Simulation summary

With DD-PBE0 on HSE06 geometries, we obtain for a vacancy of Ga next to a vacancy of N in wurtzite GaN (P63mc) (charge +2, spin 1, about Cs symmetry, nucleus: Ga with 4 N at 1.92 to 1.95 Å, 1.92 Å from the atom with the most spin, mean of 2 alike) a nuclear quadrupole coupling constant (NQCC) of gallium-69 of -11.0 MHz and a net unpaired spin inside the atomic Voronoi polyhedron of -0.004 electrons.